the gas-phase dissociative electron attachment e⁻ + SiMe3(nPr) → SiMe3 + nPr⁻ by PBE0-D3(BJ)//ωB97X-D3(BJ) (remark: not checked against measurements) → thermochemical reaction threshold ΔE(0 K) 3.79 eV
the gas-phase dissociative electron attachment e⁻ + RuCpEt → RuEt⁻ + Cp by ωB97M-V//ωB97X-D3(BJ) (remark: not checked against measurements; spin-contaminated) → thermochemical reaction threshold ΔE(0 K) 3.54 eV
gas-phase dissociative ionization e⁻ + MgCp(SMe) → Mg(SMe)⁺ + Cp + 2 e⁻ by r2SCAN-D4//ωB97X-D3(BJ) (remark: not checked against measurements) → thermochemical reaction threshold ΔE(0 K) 10.54 eV
gas-phase dissociative ionization e⁻ + Zr(OMe)3 → Zr(OMe)2⁺ + OCH3 + 2 e⁻ by r2SCAN-D4//ωB97X-D3(BJ) (remark: not checked against measurements) → thermochemical reaction threshold ΔE(0 K) 10.68 eV
dissociative attachment of a free electron to SiOF₂ (gas phase, products SiF₂⁻ and O) by CCSD(T)//ωB97X-D3(BJ) (remark: not checked against measurements) → thermochemical reaction threshold ΔE(0 K) 4.98 eV
dissociative attachment of a free electron to LaI₂(OH) (gas phase, products LaI(OH)⁻ and I) by r2SCAN-D4//ωB97X-D3(BJ) (remark: not checked against measurements) → thermochemical reaction threshold ΔE(0 K) 3.15 eV
dipolar dissociation (DD) channel e⁻ + SnOF → F⁻ + [SnO]⁺ + e⁻ (gas phase) by CCSD(T)//ωB97X-D3(BJ) (remark: not checked against measurements) → thermochemical reaction threshold ΔE(0 K) 9.27 eV
dissociative attachment of a free electron to TaCl₅(PH₃) (gas phase, products TaCl₄(PH₃)⁻ and Cl) by PBE0-D3(BJ)//ωB97X-D3(BJ) (remark: not checked against measurements) → thermochemical reaction threshold ΔE(0 K) 1.72 eV
Fe(C₂H₄)(CO)₃⁻ formation from gaseous Fe(C₂H₄)(CO)₄ by electron-induced dipolar dissociation with loss of CO⁺ by PBE0-D3(BJ)//ωB97X-D3(BJ) (remark: not checked against measurements; the double hybrid and the other functionals disagree) → thermochemical reaction threshold ΔE(0 K) 13.41 eV
ZrCl₂(NH₂)⁺ formation from gas-phase ZrCl₃(NH₂) (e⁻ + ZrCl₃(NH₂) → ZrCl₂(NH₂)⁺ + Cl + 2e⁻) by ωB97M-V//ωB97X-D3(BJ) (remark: not checked against measurements) → thermochemical reaction threshold ΔE(0 K) 12.09 eV
the gas-phase dissociative ionization e⁻ + InFBr → InF + Br⁺ + 2 e⁻ by r2SCAN-D4//ωB97X-D3(BJ) (remark: not checked against measurements) → thermochemical reaction threshold ΔE(0 K) 13.31 eV
e + CuF(NH₂) → NH₂ + CuF+ + 2e (dissociative ionization, gas phase) by ωB97M-V//ωB97X-D3(BJ) (remark: not checked against measurements) → thermochemical reaction threshold ΔE(0 K) 12.94 eV
gas-phase dissociative electron attachment e⁻ + AlMe(NMe3) → Al(NMe3) + CH3⁻ by r2SCAN-D4//ωB97X-D3(BJ) (remark: not checked against measurements) → thermochemical reaction threshold ΔE(0 K) 2.84 eV
gas-phase dissociative electron attachment e⁻ + GaH2(SiMe3) → GaH2⁻ + SiMe3 by ωB97M-V//ωB97X-D3(BJ) (remark: not checked against measurements) → thermochemical reaction threshold ΔE(0 K) 1.80 eV
gas-phase ion-pair formation e⁻ + CuCp(C2H4) → Cu(C2H4)⁺ + Cp⁻ + e⁻ by ωB97M-V//ωB97X-D3(BJ) (remark: not checked against measurements) → thermochemical reaction threshold ΔE(0 K) 7.81 eV
gas-phase EI fragmentation pathway CHF₃ + e⁻ → CHF₂ + F⁺ + 2e⁻ by PBE0-D3(BJ)//ωB97X-D3(BJ) → thermochemical reaction threshold ΔE(0 K) 22.71 eV
dissociative electron capture by gaseous TiHCl₃ to give TiHCl₂ + Cl⁻ by B2GP-PLYP-D3(BJ)//ωB97X-D3(BJ) (remark: not checked against measurements) → thermochemical reaction threshold ΔE(0 K) 0.77 eV
the gas-phase dissociative ionization e⁻ + GaClI → GaI + Cl⁺ + 2 e⁻ by CCSD(T)//ωB97X-D3(BJ) (remark: not checked against measurements) → thermochemical reaction threshold ΔE(0 K) 15.04 eV
the gas-phase ion-pair formation e⁻ + HfMe(NMe2) → HfMe⁺ + NMe2⁻ + e⁻ by B2GP-PLYP-D3(BJ)//ωB97X-D3(BJ) (remark: not checked against measurements; the spin-orbit correction may lower a closed shell slightly too much) → thermochemical reaction threshold ΔE(0 K) 10.03 eV
gas-phase dissociative electron attachment e⁻ + RhCp(CO)(PF3) → RhCp(CO) + PF3⁻ by PBE0-D3(BJ)//ωB97X-D3(BJ) (remark: not checked against measurements; a ground state's spin is unsure) → thermochemical reaction threshold ΔE(0 K) 2.66 eV
gas-phase EI fragmentation pathway MnBr₃ + e⁻ → MnBr₂ + Br⁺ + 2e⁻ by B2GP-PLYP-D3(BJ)//ωB97X-D3(BJ) (remark: not checked against measurements) → thermochemical reaction threshold ΔE(0 K) 12.62 eV
gas-phase ion-pair formation e⁻ + SiMe2I2 → SiMeI2⁺ + CH3⁻ + e⁻ by CCSD(T)//ωB97X-D3(BJ) (remark: not checked against measurements) → thermochemical reaction threshold ΔE(0 K) 10.66 eV
gas-phase dissociative ionization e⁻ + Zn(allyl)Cl → Zn(allyl)⁺ + Cl + 2 e⁻ by r2SCAN-D4//ωB97X-D3(BJ) (remark: not checked against measurements) → thermochemical reaction threshold ΔE(0 K) 11.53 eV
the gas-phase dissociative ionization e⁻ + Ti(GeH3)Cl3 → Ti(GeH3)Cl2⁺ (rearranged) + Cl + 2 e⁻ by PBE0-D3(BJ)//ωB97X-D3(BJ) (remark: not checked against measurements; a ground state's spin is unsure) → thermochemical reaction threshold ΔE(0 K) 12.01 eV
gas-phase dissociative electron attachment e⁻ + OsCp2 → OsCp + Cp⁻ by B2GP-PLYP-D3(BJ)//ωB97X-D3(BJ) (remark: not checked against measurements; a structure keeps a stray imaginary mode) → thermochemical reaction threshold ΔE(0 K) 5.10 eV
dissociative attachment of a free electron to MoF₅(NCO) (gas phase, products MoF₄(NCO)⁻ and F) by B2GP-PLYP-D3(BJ)//ωB97X-D3(BJ) (remark: not checked against measurements) → thermochemical reaction threshold ΔE(0 K) 0.15 eV
the gas-phase dissociative electron attachment e⁻ + TaF3Cl2 → TaF2Cl2 + F⁻ by PBE0-D3(BJ)//ωB97X-D3(BJ) (remark: not checked against measurements) → thermochemical reaction threshold ΔE(0 K) 2.37 eV
gas-phase dissociative electron attachment e⁻ + AlEt2Cl → AlEtCl + C2H5⁻ by B2GP-PLYP-D3(BJ)//ωB97X-D3(BJ) (remark: not checked against measurements) → thermochemical reaction threshold ΔE(0 K) 3.53 eV
gas-phase ion-pair process e⁻ + WCl(NH₂) → WCl⁺ + NH₂⁻ + e⁻ by CCSD(T)//ωB97X-D3(BJ) (remark: not checked against measurements; a ground state's spin is unsure) → thermochemical reaction threshold ΔE(0 K) 11.37 eV
gas-phase dissociative ionization e⁻ + SiMe2(OSiMe3)2 → SiMe2(OSiMe3)⁺ + OSiMe3 + 2 e⁻, parent molecule: octamethyltrisiloxane by B2GP-PLYP-D3(BJ)//ωB97X-D3(BJ) (remark: not checked against measurements) → thermochemical reaction threshold ΔE(0 K) 11.83 eV
the gas-phase ion-pair formation e⁻ + HOI → OH⁻ + I⁺ + e⁻ by B2GP-PLYP-D3(BJ)//ωB97X-D3(BJ) (remark: not checked against measurements) → thermochemical reaction threshold ΔE(0 K) 10.44 eV
gas-phase dissociative electron attachment e⁻ + RuMeF3 → RuF3 + CH3⁻ by PBE0-D3(BJ)//ωB97X-D3(BJ) (remark: not checked against measurements; a ground state's spin is unsure) → thermochemical reaction threshold ΔE(0 K) 2.12 eV